crystal & case & theory & shortest hydrogen bond (O-H···Se, from the surface's H to the acceptor) [Å] \\
\hline
SeEt2 adsorbed on α-cristobalite SiO2(101) with 4.9 single silanols per nm² & non-dissociative adsorption, θ = 0.61 nm⁻² & r²SCAN+rVV10 & 2.26 \\